First-principles data

| crystal | symmetry | system | functional | remark | result |
|---|---|---|---|---|---|
| tetragonal LaY2Sn | P4/mmm, No. 123 | - | WC | doubtful | mean carrier speed at the Fermi energy 2.726 10⁵ m/s |
| cubic ordered In0.75Ga0.25 | Pm-3m, No. 221 | - | HSE | doubtful | mean carrier speed at the Fermi energy 12.90 10⁵ m/s |
| rhombohedral La2CoGa | R3m, No. 160 | - | DFT-LDA | - | mean carrier speed at the Fermi energy 2.316 10⁵ m/s |
| Ba3La | P-6m2 | on the lattice of Ba3Sr | r²SCAN | doubtful | mean carrier speed at the Fermi energy 1.609 10⁵ m/s |
| tetragonal ZrMo | P4/nmm, No. 129 | - | SOGGA | doubtful | mean carrier speed at the Fermi energy 3.834 10⁵ m/s |
| hexagonal ordered Ba0.5Sr0.5 | P63/mmc, No. 194 | - | r²SCAN | doubtful | mean carrier speed at the Fermi energy 2.325 10⁵ m/s |
| tetragonal YZrInGa | P4mm, No. 99 | - | TPSS | doubtful | mean carrier speed at the Fermi energy 2.910 10⁵ m/s |
| tetragonal TiZnIn2 | P4/mmm, No. 123 | lattice parameters set to ScZnIn2 values | GGA-PBEsol | doubtful | mean carrier speed at the Fermi energy 5.228 10⁵ m/s |
| Pd2AgSn | P4/mmm | on the lattice of Au2AgSn | SCAN | doubtful | mean carrier speed at the Fermi energy 7.173 10⁵ m/s |
| orthorhombic NbGa | Cmcm, No. 63 | -1% isotropic strain within the (010) plane | GGA-PBEsol | - | mean carrier speed at the Fermi energy 4.608 10⁵ m/s; ΔE vs. the undeformed cell 3.424 meV per atom; average in-plane normal stress (+ tensile, − compressive) -3.416 GPa |
| cubic ScAgZnAl | F-43m, No. 216 | +1% isotropic strain within the (001) plane | DFT-LDA | - | mean carrier speed at the Fermi energy 7.843 10⁵ m/s; ΔE vs. the undeformed cell 0.663 meV per atom; average in-plane normal stress (+ tensile, − compressive) 0.871 GPa |
| tetragonal Ir2InPb | P4/mmm, No. 123 | lattice parameters set to Ir2InGa values | MS2 | doubtful | mean carrier speed at the Fermi energy 7.639 10⁵ m/s |
| tetragonal Ta2ZnAl | I4/mmm, No. 139 | lattice parameters set to Ta2AuAl values | DFT-LDA | doubtful | mean carrier speed at the Fermi energy 5.430 10⁵ m/s |
| bcc Al | - | - | GGA-PBEsol | doubtful | mean carrier speed at the Fermi energy 15.83 10⁵ m/s |
| tetragonal ScMgAu2 | P4/mmm, No. 123 | - | GGA-PBEsol | doubtful | mean carrier speed at the Fermi energy 6.410 10⁵ m/s |
| Au2MgZn | P4/mmm | - | LAK | doubtful | mean carrier speed at the Fermi energy 13.19 10⁵ m/s |
| B2 FeSi | - | -2% isotropic strain within the (110) plane | DFT-LDA | - | mean carrier speed at the Fermi energy 1.822 10⁵ m/s; ΔE vs. the undeformed cell 12.56 meV per atom; average in-plane normal stress (+ tensile, − compressive) -10.61 GPa |
| tetragonal CdZn2Ga | P4/mmm, No. 123 | lattice parameters set to AuZn2Ga values | HSE | doubtful | mean carrier speed at the Fermi energy 13.77 10⁵ m/s |
| tetragonal CaLaYAg | P4mm, No. 99 | - | optPBE-vdW | doubtful | mean carrier speed at the Fermi energy 2.306 10⁵ m/s |
| L12 TiPd3 | - | +1.5% isotropic strain within the (111) plane | OFR2 | - | mean carrier speed at the Fermi energy 2.170 10⁵ m/s; ΔE vs. the undeformed cell 7.661 meV per atom; average in-plane normal stress (+ tensile, − compressive) 5.621 GPa |
| tetragonal NiPt2Zn | P4/mmm, No. 123 | lattice parameters set to NiCu2Zn values | vdW-DF-C09 | doubtful | mean carrier speed at the Fermi energy 3.782 10⁵ m/s |
| ZrInSi2 | P4/mmm | on the lattice of ZrInAl2 | GGA-PBEsol | doubtful | mean carrier speed at the Fermi energy 6.226 10⁵ m/s |
| Sr2Ir | Fm-3m | - | DFT-LDA | - | mean carrier speed at the Fermi energy 3.792 10⁵ m/s; ħω_p (directional average) 3.669 eV; mean ρ0 × λ over crystal directions 15.09 10⁻¹⁶ Ω m² |
| rhombohedral La2IrNi | R3m, No. 160 | - | optB88-vdW | doubtful | mean carrier speed at the Fermi energy 2.422 10⁵ m/s |